1. Mo (Im-3m), randomly placed Re atoms on Mo sites, 6.0 per 100 lattice sites: PBEsol RMS atomic displacement from lattice sites 0.01 angstrom, ε₁,max over all cells, relative to the perfect crystal at equal volume, ±2 points 0.2 %
2. cubic W (Im-3m), F randomly substituted for W, 3.0 defects per 100 lattice sites: PBEsol (remark: many defects may have changed form on relaxing) RMS atomic displacement from lattice sites 0.18 angstrom, ε₁,max over all cells, relative to the perfect crystal at equal volume, ±2 points 0.1 %
3. orthorhombic Al3Ni5 (Cmmm), Ni randomly substituted for Al, 6.2 per 100 lattice sites, i.e. 17% of the Al sublattice, ferromagnetic initialization: PBEsol RMS atomic displacement from lattice sites 0.07 angstrom, ε₁,max over all cells, relative to the perfect crystal at equal volume, ±2 points 2.6 %
4. cubic ScAl2 (Fd-3m), disorder due to antisite defects, long-range order parameter S = 0.01, with 1 fully ordered and 0 fully disordered: PBEsol (remark: the lattice partly rebuilt itself on relaxing; a cell changed shape, which a film might not allow) RMS atomic displacement from lattice sites 1.15 angstrom, ε₁,max over all cells, relative to the perfect crystal at equal volume, ±2 points 7.0 %
5. cubic HfN (Fm-3m), F randomly substituted for N, concentration 24% on the nitrogen sublattice, 12.0 per 100 sites overall: PBEsol (remark: the lattice partly rebuilt itself on relaxing; a cell changed shape, which a film might not allow) RMS atomic displacement from lattice sites 0.56 angstrom, ε₁,max over all cells, relative to the perfect crystal at equal volume, ±2 points 3.7 %
6. cubic ScAl3 (Pm-3m), boron atoms inserted at random interstitial positions, 5.8 defects per 100 lattice sites: PBEsol RMS atomic displacement from lattice sites 0.09 angstrom, ε₁,max over all cells, relative to the perfect crystal at equal volume, ±2 points 0.4 %, mean number of aluminum neighbours around an interstitial 4, mean number of scandium neighbours around an interstitial 2
7. cubic AlRu (Pm-3m), Ru randomly substituted for Al, 6.1 per 100 lattice sites, i.e. 12% of the Al sublattice, ferromagnetic initialization: PBEsol RMS atomic displacement from lattice sites 0.06 angstrom, ε₁,max over all cells, relative to the perfect crystal at equal volume, ±2 points 0.4 %